With HSE06, we obtain for La4Se7S (P1) a calculated E_gap of 0.68 eV.

With r2SCAN, we obtain for the Sc2FeCo3 (10-10) surface (P63/mmc) (8.4 Å film) a calculated E_gap of 0.00 eV.

With r2SCAN, we obtain for the ordered Hf0.5Zr0.5NbN2 (11-20) surface (P3m1) (7.6 Å film) a calculated E_gap of 0.00 eV.

With LC-ωPBE, we obtain for Na2PtSe2 (Cmc21) a calculated E_gap of 6.92 eV.